* Zn on Nb(100) in pseudomorphic registry, 3 monolayers: r2SCAN+rVV10 E_vac − EF 3.75 eV, d_min between first-ML atoms and substrate Nb 2.76 Å, q_Bader per atom (first layer) -0.34 e, layer-resolved Hirshfeld spin moment per atom of the top layer, absolute value 0.00 μB
* cubic AlIr (space group No. 221), freestanding (111) thin film (t = 0.43 nm), 5 atomic layers, both faces Al-terminated: r2SCAN (remark: this method missed its lab check on elements' work functions) electron work function 4.69 eV
* pseudomorphic Pd on Au(111), 2 monolayers: r2SCAN+rVV10 E_vac − EF 5.19 eV, d_min between first-ML atoms and substrate Au 2.79 Å, q_Bader per atom (first layer) 0.06 e, layer-resolved Hirshfeld spin moment per atom of the top layer, absolute value 0.38 μB, surface d-band center vs. EF, top layer -1.61 eV
* clean Ru(0001) surface after uptake of 11.9 S atoms/nm², 0.76 nm² cell: r2SCAN+rVV10 (remark: a rebuilt layer, which a real surface needn't reach; this method missed its lab check on level shifts) φ 5.23 eV, work function change relative to the unmodified surface 0.15 eV
* W on Ir(111) in pseudomorphic registry, 3 monolayers: r2SCAN+rVV10 E_vac − EF 5.60 eV, d_min between first-ML atoms and substrate Ir 2.68 Å, q_Bader per atom (first layer) 0.40 e, layer-resolved Hirshfeld spin moment per atom of the top layer, absolute value 0.00 μB, surface d-band center vs. EF, top layer 0.20 eV
* initially bare Ag(111), after adsorbing 4.6 I per nm², 0.86 nm² cell: RPBE//r2SCAN+rVV10 (remark: r2SCAN+rVV10 missed its lab check on level shifts) φ 4.80 eV, work function change relative to the unmodified surface 0.54 eV
* one Ir atom on suspended single-layer 1H-TaS2 with one O substituting for S on the upper side, where it lands from above, in a periodic sheet of 48 atoms: rev-vdW-DF2 WF, atom side 5.83 eV
* AlF overlayer on NiAl(110) with both Al and Ni exposed, 0.94 nm² cell: rev-vdW-DF2 WF at 10.7 per nm² 5.03 eV, average Bader charge per adsorbate at a coverage of 10.7 nm⁻² 0.55 e
* one Ru atom on free-standing pristine monolayer 1H-NbS2, where it lands, in a periodic sheet of 48 atoms: rev-vdW-DF2 WF, atom side 5.93 eV
* initially bare CoSi2(111), ending in a Si-Co-Si trilayer, after adsorbing 12.8 F per nm², 1.10 nm² cell: rev-vdW-DF2//r2SCAN+rVV10 (remark: a rebuilt layer, which a real surface needn't reach) φ 6.80 eV, work function change relative to the unmodified surface 1.50 eV
* one Sb atom on free-standing monolayer 1H-TaS2 with O in place of one S of the upper face, where it lands from above, in a periodic sheet of 48 atoms: rev-vdW-DF2 WF, atom side 5.38 eV
* tetragonal copper dialuminide (CuAl2) (space group No. 140), freestanding (110) thin film (t = 3.96 nm), 37 atomic layers, both faces Al-terminated and cut 1.35 Å above the next Al layer: r2SCAN (remark: this method missed its lab check on elements' work functions) electron work function 4.50 eV
* cubic niobium metal (Nb) (space group No. 229), freestanding (110) thin film (t = 0.23 nm), 1 atomic layer: RPBE on rescaled r2SCAN geometries (remark: this method missed its lab check on elements' work functions) electron work function 4.46 eV
* one Fe atom on free-standing monolayer graphene with three missing atoms forming a trivacancy, where it lands, in a periodic sheet of 69 atoms: r2SCAN+rVV10 WF, atom side 4.47 eV
* CH3-covered Si-terminated Mo5Si3(110), 1.01 nm² cell: rev-vdW-DF2 (remark: the surface itself rearranges; at best metastable in rev-vdW-DF2; a forced packing, past saturation) WF at 13.9 per nm² 3.70 eV, average Bader charge per adsorbate at a coverage of 13.9 nm⁻² -0.60 e
* clean Pd(110) surface after uptake of 4.7 Cl atoms/nm², 0.86 nm² cell: rev-vdW-DF2//r2SCAN+rVV10 (remark: its electronic state is in doubt; r2SCAN+rVV10 missed its lab check on level shifts; r2SCAN+rVV10's magnetism here may be an artefact) φ 5.99 eV, work function change relative to the unmodified surface 0.96 eV
* pseudomorphic W on bare WC(0001), ending in W, 3 monolayers: r2SCAN+rVV10 E_vac − EF 4.71 eV, d_min between first-ML atoms and substrate W 2.71 Å, q_Bader per atom (first layer) -0.04 e, layer-resolved Hirshfeld spin moment per atom of the top layer, absolute value 0.00 μB, surface d-band center vs. EF, top layer 0.03 eV
* OH-covered Si-terminated PtSi(011) (cell axes b < a < c), 1.58 nm² cell: rev-vdW-DF2 WF at 0.6 per nm² 4.99 eV, average Bader charge per adsorbate at a coverage of 0.6 nm⁻² -0.79 e, WF at 5.1 per nm² 4.49 eV, average Bader charge per adsorbate at a coverage of 5.1 nm⁻² -0.80 e
* orthorhombic iridium monosilicide (IrSi) (space group No. 62), freestanding (001) thin film (t = 0.63 nm), 8 atomic layers, both faces Si-terminated and cut 0.89 Å above the next Ir layer: PBEsol on rescaled r2SCAN geometries (remark: this method missed its lab check on elements' work functions) electron work function 4.96 eV
* cubic iridium (Ir) (space group No. 225), freestanding (110) thin film (t = 0.27 nm), 2 atomic layers: r2SCAN (remark: this method missed its lab check on elements' work functions) electron work function 5.28 eV
* single Au atom on free-standing graphene with a single C vacancy (biaxial tension, 2%), where it lands, in a periodic sheet of 71 atoms: r2SCAN+rVV10 WF, atom side 4.21 eV
* an adlayer of dmap on Ni(111), 0.85 nm² cell, dmap: 1-dimethylamino-2-propoxide: rev-vdW-DF2 WF at 4.7 per nm² 3.22 eV, average Bader charge per adsorbate at a coverage of 4.7 nm⁻² -0.55 e
* Ti on Pd(111) in pseudomorphic registry, 3 monolayers: r2SCAN+rVV10 (remark: the slab's magnetism may be an artefact) E_vac − EF 4.33 eV, d_min between first-ML atoms and substrate Pd 2.66 Å, layer-resolved Hirshfeld spin moment per atom of the top layer, absolute value 1.12 μB, surface d-band center vs. EF, top layer 1.32 eV
* Al/1H-TaS2 free-standing monolayer with one S2 double vacancy, both S atoms of a column removed (one Al atom), where it lands, in a periodic sheet of 46 atoms: rev-vdW-DF2 WF, atom side 5.60 eV
* rearranged form of bare C54-TiSi2(001), 1.57 nm² cell: r2SCAN+rVV10 φ 4.50 eV
* cubic AlMo3 (space group No. 223), free-standing wire, 0.6 nm across and running along [111],, 16 atoms per repeat, as Al4Mo12: PBEsol on rescaled r2SCAN geometries (remark: this method missed its lab check on elements' work functions) electron work function 3.89 eV
* cubic rhodium metal (Rh) (space group No. 225), freestanding (111) thin film (t = 1.1 nm), 5 atomic layers, with 8 O atoms/nm² adsorbed in an ordered layer on the top face: r2SCAN (remark: this method missed its lab check on elements' work functions; magnetic here, unlike the bulk, perhaps spuriously) work function Φ averaged over both faces 5.64 eV
* clean Cu(111) surface after uptake of 18.2 N atoms/nm², 0.66 nm² cell: RPBE//r2SCAN+rVV10 (remark: a rebuilt layer, which a real surface needn't reach; r2SCAN+rVV10 missed its lab check on level shifts) φ 4.55 eV, work function change relative to the unmodified surface -0.11 eV
* orthorhombic nickel monosilicide (NiSi) (space group No. 62), free-standing wire, 1.19 nm across and running along [100],, 48 atoms per repeat, as Ni24Si24: RPBE on rescaled r2SCAN geometries (remark: this method missed its lab check on elements' work functions) electron work function 4.61 eV
* atomic fluorine adsorbed as a layer on Al/Co-terminated CoAl(110), 0.91 nm² cell: rev-vdW-DF2 (remark: the surface itself rearranges; at best metastable in rev-vdW-DF2) WF at 15.4 per nm² 5.61 eV, average Bader charge per adsorbate at a coverage of 15.4 nm⁻² -0.85 e
* an adlayer of CH2CHCH2 on Co(0001), 0.85 nm² cell: rev-vdW-DF2 WF at 4.7 per nm² 3.63 eV, average Bader charge per adsorbate at a coverage of 4.7 nm⁻² -0.52 e, WF at 5.9 per nm² 3.89 eV, average Bader charge per adsorbate at a coverage of 5.9 nm⁻² -0.43 e
* epitaxial Cu film lattice-matched in plane to the bare ZrN(100) substrate, 3 monolayers: r2SCAN+rVV10 E_vac − EF 4.50 eV, d_min between first-ML atoms and substrate N 1.98 Å, q_Bader per atom (first layer) -0.05 e, layer-resolved Hirshfeld spin moment per atom of the top layer, absolute value 0.00 μB, surface d-band center vs. EF, top layer -2.08 eV